compound & space group & method & incompressibility [GPa] \\
\hline
RhSn2 & Fm-3m & DFT-r2SCAN & 114 \\